{"compound": "amorphous SiO2 with 4.1 F per nm²", "system": "etch step (*O)SiF3 + HF(g) → *OH + SiF4(g) (HF breaking the last Si-O back bond; once the site has reacted with 1 HF), at the Si that starts bonded to F at 1.56, F at 1.57, F at 1.57 and O at 1.61 Å, whose 1.61 Å bond breaks, 1.45 nm² cell", "method": "HSE06-D3(BJ)//r2SCAN+rVV10", "remark": "one edge is a state of the slab's back; one patch of a glass that a learned potential made; one site of one small amorphous model; the surface is metastable, as it has a lower form", "theoretical gap of the thin slab with its surface states (before the step) [eV]": 7.62, "highest occupied level of the slab (before the step, relative to vacuum) [eV]": -9.85, "lowest unoccupied level of the slab (before the step, relative to vacuum) [eV]": -2.23, "theoretical gap of the thin slab with its surface states (at the transition state) [eV]": 7.61, "theoretical gap of the thin slab with its surface states (after the step, with any gaseous product gone) [eV]": 7.56, "highest occupied level of the slab (after the step, with any gaseous product gone, relative to vacuum) [eV]": -9.89}
{"compound": "orthorhombic Sc5Re2C7", "space_group": "Cmmm, orthorhombic", "system": "r2SCAN cell and atomic positions, with b > a > c", "method": "r2SCAN + SOC + Boltzmann transport with a constant mean free path", "remark": "not checked against measurements", "transverse orbital magnetoresistance Δρ/ρ (averaged over three axes, with field times mean free path at 100 T nm) [%]": 1.6, "transverse orbital magnetoresistance Δρ/ρ (averaged over three axes, with field times mean free path at 1000 T nm) [%]": 52, "longitudinal orbital magnetoresistance Δρ/ρ (averaged over three axes, with field times mean free path at 100 T nm) [%]": 0.80, "longitudinal orbital magnetoresistance Δρ/ρ (averaged over three axes, with field times mean free path at 1000 T nm) [%]": 19}
{"compound": "bare ruthenium(0001)", "system": "reaction [C4H7O2]* + Hf(NMe2)4 → NMe2* + [C4H7O2]Hf(NMe2)3* (Hf(NMe2)4 = tetrakis(dimethylamido)hafnium) at a full inhibitor layer of butanoic acid (bound by nPrCOOH → C4H7O2* + ½ H2; 6.3 per nm²), 1.57 nm² surface unit cell, gas-phase pressure of 10 Pa", "method": "transition-state theory on optB88-vdW//r2SCAN+rVV10", "remark": "not checked against measurements; a surface atom is drawn up, over an unknown barrier; from a constrained structure, not a true saddle; its electronic state is in doubt; the final products' energy is unknown; with estimated vibrations", "log10 of the net rate per site in s⁻¹, ignoring competing reactions (150 °C)": -102.7, "log10 of the net rate per site in s⁻¹, ignoring competing reactions (250 °C)": -84.4, "log10 of the net rate per site in s⁻¹, ignoring competing reactions (350 °C)": -71.9}
{"compound": "interstitial O near the interface of amorphous HfO2 on amorphous SiO2", "system": "2.2 Å into the amorphous SiO2 from interface 2, bonded to 1 O + 1 Si at charge 0, bonded to 1 Hf + 1 Si at charge -2", "method": "HSE06", "remark": "one site in one model; a metastable level; includes a wider rearrangement of the stack; the defect moves or rebonds away from this site; not converged with the cell's size; this method missed its lab check", "transition level above valence band of amorphous HfO2 (0/-1) [eV]": 1.82, "transition level below conduction band of amorphous HfO2 (0/-1) [eV]": 3.73, "transition level above valence band of amorphous SiO2 (0/-1) [eV]": 2.31, "transition level below conduction band of amorphous SiO2 (0/-1) [eV]": 5.16, "transition level above valence band of amorphous HfO2 (-1/-2) [eV]": 1.09, "transition level below conduction band of amorphous HfO2 (-1/-2) [eV]": 4.47}
{"compound": "dissociative electron ionisation of an isolated CS2 molecule giving neutral CS, S⁺ and 2 outgoing electrons", "method": "ωB97M-V//ωB97X-D3(BJ)", "remark": "not checked against measurements", "thermochemical threshold energy at 0 K [eV]": 14.97}
{"compound": "asymmetric Σ3 (774)/(558) grain boundary with a [1-10] tilt axis in bcc Ta", "method": "r2SCAN", "remark": "this method missed its lab check; may depend on the cell's size", "grain boundary energy [J/m²]": 1.319, "excess volume per area [Å]": 0.15}
{"compound": "monoclinic ZrO2", "system": "Ru at the Zr position", "method": "r2SCAN with HSE06 band edges", "remark": "not converged with the cell's size; less sure for a partly filled d or f shell; the carriers may be the host's own; a charge may not be stable; the host's gap may be too narrow", "transition level above valence band (+3/+2) [eV]": 0.36, "transition level below conduction band (+3/+2) [eV]": 4.85}
{"compound": "SiHI3(ads) → SiHI2(ads) + I(ads) on Si-terminated NbSi2(10-12)", "method": "harmonic transition-state theory on RPBE//rev-vdW-DF2", "remark": "the barrier may be too low, as DFT didn't follow the whole path", "log10 of the backward rate constant in s⁻¹ (300 °C, per site at unit coverages)": 3.8, "log10 of the reaction probability per collision from the gas (300 °C)": -5.7}
{"compound": "cubic Y2O3", "space_group": "Ia-3", "system": "Sn on Y's site, on the 8a site with 6 O neighbours at a mean 2.28 Å", "method": "HSE06", "remark": "the host's gap may be too narrow; this method missed its lab check", "transition level above valence band (+1/-1) [eV]": 4.00, "transition level below conduction band (+1/-1) [eV]": 1.66}
{"compound": "amorphous HfO2 surface with an OH density of 6.7 nm⁻²", "system": "reaction [C4H4N]* + HfCl4 → Cl* + [C4H4N]HfCl3 at a full inhibitor layer of pyrrole (bound by pyrrole + OH* → C4H4N* + H2O; 3.3 per nm²), 1.19 nm² periodic slab model", "method": "HSE06-D3(BJ)//r2SCAN+rVV10", "remark": "not checked against measurements; one patch of a glass that a learned potential made; other bonds change too", "reaction energy (from the separated reactants to the separated products) [eV]": -0.08}
{"compound": "pseudomorphic W on Pt(110)", "method": "r2SCAN+rVV10", "remark": "this method missed its lab check on wetting; the slab's magnetism may be an artefact", "energy per atom to add monolayer 1 from the unstrained bulk metal (negative if it wets) [eV]": 0.38, "change in surface energy from the first monolayer, against the bulk metal [J/m²]": 0.56, "binding energy per atom of the first monolayer against free atoms (positive if bound) [eV]": 7.97}
{"compound": "4H-SiC", "space_group": "P63mc, hexagonal", "system": "B at the Si position, 4H polytype, charge -1, C3v symmetry, local vibrational mode: the 2nd highest of 3, 2-fold degenerate, in a phonon gap", "method": "PBEsol at r2SCAN's lattice", "remark": "its lab check passed, but had no case like this", "harmonic wavenumber [cm-1]": 692}
{"compound": "perovskite PbZrO3", "system": "stress-free, space group R3c, pseudocubic axes a ≤ b ≤ c", "method": "PBEsol", "remark": "not checked against measurements; the cell is polar, so this may be a frozen ferroelectric's response", "ionic polarization from formal charges [μC/cm²]": 41.8}
{"compound": "surface of amorphous InGaZnO4, initially clean, with HCl adsorbed at an areal density of 6.0 nm⁻²", "system": "in-plane supercell area: 1.16 nm2", "method": "r2SCAN+rVV10", "remark": "a rebuilt layer, which a real surface needn't reach; one patch of a glass that a learned potential made", "mean Bader charge before the modification (surface In bonded to 1 Cl of the added atoms) [e]": 1.84, "mean Bader charge after the modification (surface In bonded to 1 Cl of the added atoms) [e]": 1.93, "mean length of the intact back bonds to O before the modification (surface In bonded to 1 Cl of the added atoms) [Å]": 2.086, "mean length of the intact back bonds to O after the modification (surface In bonded to 1 Cl of the added atoms) [Å]": 2.131}
{"compound": "aqueous [MoO3(C2H4NO2)(C2H5NO2)]⁻ ion", "system": "distorted octahedral, singlet, ligand bound by 1 amine N and 2 carboxyl O, protonated at amine N; ligand, in any protonation state: glycinate", "method": "ωB97M-V/SMD//B3LYP-D4 with no outer waters", "intrinsic atomic orbital charge on Mo [e]": 1.79, "intrinsic atomic orbital charge on the C2H4NO2 ligand [e]": -0.53, "intrinsic atomic orbital charge on the C2H5NO2 ligand [e]": 0.04, "mean intrinsic atomic orbital charge per oxo ligand [e]": -0.77, "intrinsic atomic orbital charge on the most positive H [e]": 0.379}
{"compound": "c-C(CH2CH3)CH2CH2CHCHCH/Mo(110)", "method": "detailed balance with unit sticking on r2SCAN+rVV10//rev-vdW-DF2", "remark": "the same calculation in rev-vdW-DF2 missed its lab check on binding energies", "log10 of the desorption rate constant in s⁻¹ (200 °C)": -14.3, "log10 of the desorption rate constant in s⁻¹ (300 °C)": -8.5, "log10 of the desorption rate constant in s⁻¹ (400 °C)": -4.4}